an antiparallel bilayer of Bi2Te3 sliding from AbCaB CbAcB to AbCaB AcBaC stacking (stacking order: bottom → top, anions: uppercase) was studied in HSE06-D3(BJ) on r2SCAN+rVV10 geometries (remark: not checked against measurements), where its change in the potential step ΔV = V(vacuum above) − V(vacuum below) equals -90.5 mV and its reversible 2D polarisation P$_⊥$ (half the absolute change in perpendicular dipole moment per unit area) equals 0.401 pC/m.
Within HSE06-D3(BJ) on r2SCAN+rVV10 geometries, a bilayer of GaSe-type Ga2SeTe (Se-Ga-Ga-Te from the bottom) on SnSe2 sliding from AbC AccA to AbC BaaB stacking (atomic planes listed from the bottom, A/B/C for anions, layers strained to share one in-plane unit cell) (remark: not checked against measurements) is found to have a change in the potential step ΔV = V(vacuum above) − V(vacuum below) of -51.2 mV and a reversible 2D polarisation P$_⊥$ (half the absolute change in perpendicular dipole moment per unit area) of 0.227 pC/m.
a bilayer of ZrSSe (S-Zr-Se from the bottom) sliding from AbC AcB to AbC BaC stacking (stacking order: bottom → top, anions: uppercase) was studied in HSE06-D3(BJ) on r2SCAN+rVV10 geometries (remark: not checked against measurements), where its change in the potential step ΔV = V(vacuum above) − V(vacuum below) equals -60.6 mV and its reversible 2D polarisation P$_⊥$ (half the absolute change in perpendicular dipole moment per unit area) equals 0.268 pC/m.
Within r2SCAN+rVV10, CdI$_2$-type ZnBr$_2$ antiparallel bilayer on the sliding pathway from AbC AcB to AbC BaC (stacking order: bottom → top, anions: uppercase) (remark: not checked against measurements) is found to have a change in the potential step ΔV = V(vacuum above) − V(vacuum below) of -1.6 mV, a reversible 2D polarisation P$_⊥$ (half the absolute change in perpendicular dipole moment per unit area) of 0.007 pC/m, an interlayer adhesion energy of 12.72 meV/Å², a C$_{11}$ (2D, monolayer) of 43.5 N/m and a C$_{12}$ (2D, monolayer) of 16.7 N/m.
Within HSE06-D3(BJ) on r2SCAN+rVV10 geometries, a bilayer of WSSe (Se-W-S from the bottom) on WSSe (S-W-Se from the bottom) sliding from AbA BcB to AbA CaC stacking (under a vertical pressure of 8 GPa, sites lettered from the bottom, anions in capitals) (remark: not checked against measurements) is found to have a change in the potential step ΔV = V(vacuum above) − V(vacuum below) of 214.1 mV and a reversible 2D polarisation P$_⊥$ (half the absolute change in perpendicular dipole moment per unit area) of 0.948 pC/m.
Within HSE06-D3(BJ) on r2SCAN+rVV10 geometries, an antiparallel bilayer of GaSe-type AlSe on HfSe2 sliding from AbC AccA to AbC BaaB stacking (atomic planes listed from the bottom, A/B/C for anions, layers strained to share one in-plane unit cell) (remark: not checked against measurements) is found to have a change in the potential step ΔV = V(vacuum above) − V(vacuum below) of -55.3 mV and a reversible 2D polarisation P$_⊥$ (half the absolute change in perpendicular dipole moment per unit area) of 0.245 pC/m.
Within optB86b-vdW, an antiparallel bilayer of H-WTe2 on HfS2 sliding from AbC AcA to AbC BaB stacking (sites lettered from the bottom, anions in capitals, strained to a common lattice) (remark: not checked against measurements; rough, as the gap is nearly or fully closed) is found to have a change in the potential step ΔV = V(vacuum above) − V(vacuum below) of -18.6 mV and a reversible 2D polarisation P$_⊥$ (half the absolute change in perpendicular dipole moment per unit area) of 0.082 pC/m.
a parallel MoSi$_2$N$_4$ bilayer sliding from AbBcBbA BcCaCcB to AbBcBbA CaAbAaC stacking (under a normal load of 2 GPa, stacking sequence read from the bottom, uppercase = anion) was studied in HSE06-D3(BJ) on r2SCAN+rVV10 geometries (remark: not checked against measurements), where its change in the potential step ΔV = V(vacuum above) − V(vacuum below) equals -366.4 mV and its reversible 2D polarisation P$_⊥$ (half the absolute change in perpendicular dipole moment per unit area) equals 1.622 pC/m.